First-principles data

4-atom molybdenum cluster on the (110) surface of molybdenum (most stable cluster geometry obtained, surface reaction not included) was studied in RPBE (remark: the same calculation in r2SCAN+rVV10 missed its lab check), where its average adatom–adatom binding energy per atom of the cluster, isolated-adatom reference (positive = attractive) equals 0.34 eV, its adatom detachment energy (one atom, final state an isolated adatom) equals 0.65 eV, its excess energy per atom relative to the bulk metal equals 0.60 eV, its binding energy per atom relative to free atoms (positive = bound) equals 5.05 eV and its ΔE of fission into supported clusters of size 2 and 2 equals 0.66 eV.